- SrCaGaSi in Amm2, No. 38: r2SCAN CIE L* 73, CIELAB red-green coordinate a* 5, b* 2, CIELAB chroma C* 5
- Na<sub>3</sub>AmI<sub>6</sub> in C2, No. 5: HSE06 calculated electronic band gap 1.78 eV